Calculated properties

compound; space group; method; compression modulus [GPa]
KCdCO3H; P-6m2; SevenNet-l3i5+D3(BJ) (machine-learned potential); 55